Computed values

We ran CCSD(T)//ωB97X-D3(BJ) on the gas-phase ion-pair formation e⁻ + AsH(NMe2) → As(NMe2)⁺ + H⁻ + e⁻ (remark: not checked against measurements) and found that its thermochemical threshold at 0 K is 8.98 eV.

When the gas-phase ion-pair formation e⁻ + Ru(allyl)(CO)3 → Ru(allyl)(CO)2⁻ + CO⁺ + e⁻ is calculated with ωB97M-V//ωB97X-D3(BJ) (remark: not checked against measurements), the thermochemical threshold at 0 K is 13.67 eV.

When the gas-phase dissociative electron attachment e⁻ + HfCl3(NHtBu) → HfCl2(NHtBu)⁻ + Cl is calculated with ωB97M-V//ωB97X-D3(BJ) (remark: not checked against measurements), the thermochemical threshold at 0 K is 4.46 eV.

We ran r2SCAN-D4//ωB97X-D3(BJ) on the gas-phase ion-pair formation e⁻ + PMe2(iPr) → PMe(iPr)⁺ + CH3⁻ + e⁻ (remark: not checked against measurements) and found that its thermochemical threshold at 0 K is 10.37 eV.

When the gas-phase dissociative ionization e⁻ + Mo(CO)5(PMe3) → Mo(CO)4(PMe3)⁺ + CO + 2 e⁻ is calculated with ωB97M-V//ωB97X-D3(BJ) (remark: not checked against measurements; far from the other functionals), the thermochemical threshold at 0 K is 8.59 eV.

When the reaction CF₃CH₂OH(g) + e⁻ → CF₃CH₂⁺(g, rearranged) + OH(g) + 2e⁻ (parent molecule: 2,2,2-trifluoroethanol) is calculated with r2SCAN-D4//ωB97X-D3(BJ), the thermochemical threshold at 0 K is 12.79 eV.

When the gas-phase reaction e + SiFCl₂I → SiFClI + Cl⁺ + 2e is calculated with CCSD(T)//ωB97X-D3(BJ) (remark: not checked against measurements), the thermochemical threshold at 0 K is 17.57 eV.

When the OH⁺ + Cr(OH) + 2e⁻ fragmentation channel of gas-phase Cr(OH)₂ under electron impact is calculated with CCSD(T)//ωB97X-D3(BJ) (remark: not checked against measurements), the thermochemical threshold at 0 K is 17.24 eV.

We ran B2GP-PLYP-D3(BJ)//ωB97X-D3(BJ) on the gas-phase dissociative ionization e⁻ + SiCl2(PMe3) → SiCl(PMe3) + Cl⁺ + 2 e⁻ (remark: not checked against measurements) and found that its thermochemical threshold at 0 K is 17.08 eV.

When the gas-phase dissociative ionization e⁻ + PhEt → Ph + C2H5⁺ + 2 e⁻ (parent molecule: ethylbenzene) is calculated with B2GP-PLYP-D3(BJ)//ωB97X-D3(BJ) (remark: this method's mean absolute error is over its lab check's limit), the thermochemical threshold at 0 K is 12.39 eV.

We ran PBE0-D3(BJ)//ωB97X-D3(BJ) on the gas-phase dissociative electron attachment e⁻ + Ta(vinyl)F4 → TaF4 + C2H3⁻ (remark: not checked against measurements) and found that its thermochemical threshold at 0 K is 2.80 eV.

We ran PBE0-D3(BJ)//ωB97X-D3(BJ) on the gas-phase dissociative electron attachment e⁻ + GaHEt2 → GaEt2 + H⁻ (remark: not checked against measurements) and found that its thermochemical threshold at 0 K is 2.67 eV.